Ca2BiIrO6 (P2_1/c); DFT-r2SCAN (remark: has imaginary modes); largest imaginary phonon frequency: -215 cm-1